With DFT (r2SCAN), we obtain for a neutral silicon-on-tin antisite in Si2GeSn [P3m1, no. 156] (supercell size: 36 atoms, reference: pure elements) (remark: doubtful: it includes the strain energy of another functional's geometry) a ΔE_f of -0.39 eV. Calculations on a 2D form of TaMoSe3S with r²SCAN+rVV10 (remark: doubtful) yield a vacuum work function of 5.72 eV. With hybrid DFT (HSE06), we obtain for a (11-20)-oriented InAlPAs surface [R3m, no. 160] (t_film = 8.1 Å) an electron affinity χ of 3.79 eV. With DFT (PBEsol), we obtain for a (11-20)-oriented SnGeSi surface [P3m1, no. 156] (slab thickness 4.2 Å, H-passivated) an electron affinity χ of 3.13 eV. With PET-OMAD-S (machine-learned potential), we obtain for the (001) surface of InBi [P4/nmm] (19.6 Å film) an E_surf of 0.25 J m-2. Calculations on a 2D form of LaGaTe3 [P3m1, no. 156] (1L) with RPBE+D3 yield a cleaving energy of 0.34 J m-2. Calculations on InGaAlAs3 [P3m1, no. 156] with DFT (PBE) yield an a-axis length of 4.167 Å and a c of 10.21 Å. Calculations on a neutral N vacancy (next to 1 Ge and 2 Si) in GeSi5N8 [I-4] (28-atom cell) with DFT (PBEsol) yield a total magnetization of the cell of 0.999 Bohr magnetons and a max. atomic spin moment m_s of 0.156 Bohr magnetons. Calculations on a 2D form of TaMoSe4 [Cm, no. 8] (1L) with optB88-vdW yield a density of electronic states g(E) within roughly 0.2 eV on either side of the Fermi level of 0.586 states/eV per atom. Calculations on a substitutional aluminum impurity at the silicon site (next to 2 Co and 2 Ni) in CoNi2Si6 [Immm, no. 71] (1 out of 24) with AM05 (remark: doubtful: it includes the strain energy of another functional's geometry) yield a ΔE_sub of -0.13 eV. Calculations on a neutral vacancy on the germanium sublattice (site 2 of 3) in SiGe3S4Se4 [P1, no. 1] (36-atom host supercell) with DFT (PBE) yield a theoretical largest energy gap near the Fermi level of 0.986 eV and a theoretical occupied-unoccupied gap of 0.986 eV. With DFT (PBEsol), we obtain for B-type Sc2O3 [C2/m, no. 12] an enthalpy of formation of -3.59 eV per atom. Measurements on Sc2O3 (C-type (bcc), Ia-3) find a formation enthalpy of -1909 kJ/mol (298.15 K). Calculations on Fe2PCl [P4mm, no. 99] with DFT-LDA yield a density of electronic states g(E) within roughly 0.2 eV on either side of the Fermi level of 0.731 states/eV per atom, an average Fermi velocity of 2.324 10⁵ m/s, a spin polarization near the Fermi level of -27.47 % and a max. atomic spin moment m_s of 2.012 Bohr magnetons. With DFT-LDA, we obtain for a (1 0 0)-oriented HfVSi surface [P4/nmm, no. 129] (t_film = 3.6 Å) a density of electronic states g(E) within roughly 0.2 eV on either side of the Fermi level of 1.298 states/eV per atom. With DFT-LDA, we obtain for a (0 0 1)-oriented BaAg2TiSe4 surface [I222, no. 23] (t_film = 4.2 Å) an electron affinity χ of 4.19 eV. Calculations on a (10-10)-oriented HfTa2O6 surface [P-3m1, no. 164] (t_film = 6.3 Å) with DFT (PBE) yield an electron affinity χ of 4.73 eV. Calculations on a substitutional tin impurity at the arsenic site in ilmenite-type LiAsO3 (1 out of 8) with DFT (PBEsol) yield a total magnetization of the cell of 1 Bohr magnetons and a max. atomic spin moment m_s of 0.091 Bohr magnetons. With DFT (PBE), we obtain for CoAgCu2 [P4/mmm, no. 123] a magnetic moment of 0.42 μ_B/atom. Calculations on ZrTiSi2 [Pmc2_1, no. 26] with PET-MAD-S 1.6 (machine-learned potential) (remark: without LO-TO splitting) yield a highest-frequency Γ mode without LO–TO splitting of 426 cm-1. With LAK, we obtain for a neutral vacancy on the tellurium sublattice in a sheet of Al4TeSeS2 (supercell size: 32 atoms, reference: pure elements) (remark: doubtful: it includes the strain energy of another functional's geometry) a ΔE_f of 1.98 eV. With PW91, we obtain for a (110)-oriented film of Cs2PtBr6 (~8 Å thick, indexed on the ordered crystal's axes) an ionization energy of 6.41 eV. Calculations on a substitutional antimony impurity at the sulfur site (site 4 of 5) in a sheet of Nb2W2MoS10 (1 out of 20) with GFN1-xTB (tight binding) yield a theoretical occupied-unoccupied gap of 0.000 eV. Calculations on Cu substituting for Zn in MgCdZnO3 [P3m1] (1 in 4) with DFT (PBEsol) yield an a-axis length of 3.121 Å, a c of 7.699 Å, a mean distance between the dopant and its 6 nearest neighbours of 2.159 Å and a relative variation of the volume per atom of 0.001 %. With MACE-MPA-0 (machine-learned potential), we obtain for a (1 0 0)-oriented RuNbO4 surface [Cmmm, no. 65] (t_film = 9.7 Å) an E_surf of 0.93 J m-2.